First-principles data

Q: What does DFT (r2SCAN) give for Hf2ON2 [C2/m]?
A: The volume is 13.5 Å³ per atom.